Calculated properties

Within MS0, a Pb substitutional on Ag (site 1 of 3) in monoclinic Pd2Ag5 (space group C2/m, no. 12) (1 in every 20 substituted) (remark: doubtful: it includes the strain energy of another functional's geometry) is found to have a substitution energy of -0.06 eV.
Within DFT-LDA, a Re substitutional on Ni in rhombohedral Ni3C (space group R-3c, no. 167) (1 in every 24 substituted) (remark: doubtful: it includes the strain energy of another functional's geometry) is found to have a substitution energy of 0.91 eV.
Within HSE, As substituting for N (site 3 of 3) in Ga4N3P (space group Pm) (1 in 12) (remark: doubtful: it includes the strain energy of another functional's geometry) is found to have a substitution energy of 0.98 eV.
Within HSE, a Se substitutional on N in monoclinic Ga4NP2As (space group Pm, no. 6) (1 in every 4 substituted) (remark: doubtful: it includes the strain energy of another functional's geometry) is found to have a substitution energy of -0.99 eV.
A Sn substitutional on Si in pyrite-type SiN2 (1 in every 16 substituted) was studied in GGA-PBEsol, where its substitution energy equals 4.81 eV.
Within r2SCAN+D3(BJ), a Ca substitutional on La (7-fold site) in orthorhombic La3BiO7 (space group Cmcm, no. 63) (1 in every 12 substituted) (remark: doubtful: it includes the strain energy of another functional's geometry) is found to have a substitution energy of 3.70 eV.
Within PBEsol+D3(BJ), Cd substituting for Al (4-fold site) in CaAl2SiO6 (space group Cc) (1 in 8) (remark: doubtful: it includes the strain energy of another functional's geometry) is found to have a substitution energy of 8.39 eV.
Within SOGGA11, a Ca substitutional on Ba (9-fold site) in tetragonal Ba3Hf2O7 (space group I4/mmm, no. 139) (1 in every 6 substituted) (remark: doubtful: it includes the strain energy of another functional's geometry) is found to have a substitution energy of 0.07 eV.
Within MACE-MPA-0 (machine-learned potential), a Nb substitutional on Ti in hexagonal Ti3Rh2In3 (space group P-62m, no. 189) (1 in every 9 substituted) is found to have a substitution energy of 0.70 eV.
Within HSE, a Ru substitutional on Cu in orthorhombic SrCuO2 (1 in every 8 substituted) (remark: doubtful: it includes the strain energy of another functional's geometry) is found to have a substitution energy of -2.62 eV.
Within r2SCAN+SOC, a S substitutional on Se in a sheet of CoSe (1 in every 18 substituted) (remark: doubtful: it includes the strain energy of another functional's geometry) is found to have a substitution energy of -0.53 eV.
A Pb substitutional on In (6-fold site) in trigonal Pd2In3 (space group P-3m1, no. 164) (1 in every 18 substituted) was studied in vdW-DF-cx (remark: doubtful: it includes the strain energy of another functional's geometry), where its substitution energy equals 0.81 eV.